Task: estimate the RPBE//r2SCAN+rVV10 result for the reaction Hf* + 4 F* + 2 HBr(g) → Hf vacancy + HfF2Br2(g) + 2 HF(g) at a top Hf atom (originally bonded to 6 F) on HfF$_{4}$(100) facet (1.52 nm² cell) (remark: r2SCAN+rVV10 missed its lab check on which materials etch).
Answer: overall reaction energy, normalised to the number of atoms removed 1.25 eV

Task: estimate the rev-vdW-DF2//r2SCAN+rVV10 result for the etch reaction MgF2(s) + Hhfac(g) → MgF(hfac)(g) + HF(g) of bulk solid phase of MgF$_{2}$ [P42/mnm] (remark: only r2SCAN+rVV10 has a lab check's verdict).
Answer: overall reaction energy, normalised to the number of atoms removed 3.03 eV